DFT results

Q: What does DFT-PBEsol give for the jump of one solute Ir atom into a neighboring Ag vacancy in silver [Fm-3m] (d = 2.9 Å, Δ(x, y, z) = (0, 0.5, 0.5) in fractional coordinates) (remark: not checked against measurements)?
A: The migration energy E_m is 1.42 eV.

Task: estimate the DFT-PBEsol result for the jump of one solute Zn atom into a neighboring Cu vacancy in Cu [Fm-3m] (2.53 Å jump with fractional vector 0, 0.5, 0.5) (remark: not checked against measurements).
Answer: migration energy E_m 0.57 eV